Calculated properties

## CaCrOS (Cmc21)
r²SCAN results
ΔEf: -1.96 eV atom⁻¹

## MgZnS2 (R-3m)
PBEsol results
ΔEf: -0.86 eV atom⁻¹

## Ca2HfZr3Ir4 (C222)
PET-OMAD-S (machine-learned potential) results
ΔEf: -0.67 eV atom⁻¹

## CrCoPd2 (P4/mmm)
RPA@PBEsol results
remark: doubtful: it includes the strain energy of another functional's geometry
ΔEf: -0.03 eV atom⁻¹

## Mn2FeZn (P4/mmm)
PBEsol results
ΔEf: 0.12 eV atom⁻¹

## Ti3AlN4 (Pm-3m)
LDA results
ΔEf: -2.17 eV atom⁻¹

## CdHgBe2Te4 (P3m1)
PBEsol results
ΔEf: -0.21 eV atom⁻¹

## Hg4SSe2Te (R3m)
PBEsol results
ΔEf: -0.17 eV atom⁻¹

## Ba3Pt3AlZn2In3 (Cm)
SG4 results
ΔEf: -0.53 eV atom⁻¹

## Ba2Sr2Ti2Se5S3 (P1)
LDA results
remark: doubtful: it includes the strain energy of another functional's geometry
ΔEf: -1.87 eV atom⁻¹

## TlPS2Se2 (P1)
HSE06 results
ΔEf: -0.20 eV atom⁻¹

## SnGe8Pb3 (Pmm2)
LDA results
ΔEf: 0.14 eV atom⁻¹

## NaKBr2 (Fm-3m)
PET-OMat-S+D3(BJ) (machine-learned potential) results
ΔEf: -1.81 eV atom⁻¹

## Hf2SnNbSe8 (P3m1)
r²SCAN+rVV10 results
ΔEf: -1.10 eV atom⁻¹

## Ba2BiSbO6 (C2/m)
SevenNet-l3i5 (machine-learned potential) results
ΔEf: -2.04 eV atom⁻¹

## CaBeAsH (P3m1)
PBEsol results
ΔEf: -0.77 eV atom⁻¹

## HfAg2In (Fm-3m)
r²SCAN-L results
ΔEf: 0.01 eV atom⁻¹

## GaAl5N3As3 (P3m1)
PBEsol results
ΔEf: -0.47 eV atom⁻¹

## Lu2BiSbO6 (R3)
PBEsol results
ΔEf: -2.39 eV atom⁻¹

## IrPt2Fe (Pmmm)
r²SCAN results
remark: not the ground state; doubtful
ΔEf: -0.10 eV atom⁻¹

## PbSn2Te2Se (C2)
HSE06 results
remark: doubtful: it includes the strain energy of another functional's geometry
ΔEf: -0.37 eV atom⁻¹

## HfTi2MoN4 (P3m1)
revTPSS results
ΔEf: -1.32 eV atom⁻¹

## Sr2Mn3As2O2 (I-4m2)
vdW-DF results
remark: doubtful: it includes the strain energy of another functional's geometry
ΔEf: -1.55 eV atom⁻¹

## zinc blende GaSb
HSE06 results
remark: doubtful: it includes the strain energy of another functional's geometry
ΔEf: -0.25 eV atom⁻¹
lab value: formation enthalpy -43.9 kJ/mol (298 K)

## BeMg4S3Te2 (R3m)
PBEsol results
ΔEf: -0.94 eV atom⁻¹

## Sr2LaBiO6 (R-3)
HSE06 results
ΔEf: -2.38 eV atom⁻¹

## Au3Li (P4/mmm)
r²SCAN results
ΔEf: -0.27 eV atom⁻¹

## Ti3Co2Ga (P4/mmm)
vdW-DF-cx results
ΔEf: -0.44 eV atom⁻¹

## B2S2O9 (C2)
SevenNet-l3i5 (machine-learned potential) results
remark: doubtful: it includes the strain energy of another functional's geometry
ΔEf: -1.60 eV atom⁻¹

## MgNiZn (Imma)
optB86b-vdW results
ΔEf: -0.27 eV atom⁻¹

## Al2STe2 (I4_1md)
LDA results
ΔEf: -0.57 eV atom⁻¹

## TiCuAl4 (Amm2)
LDA results
ΔEf: -0.29 eV atom⁻¹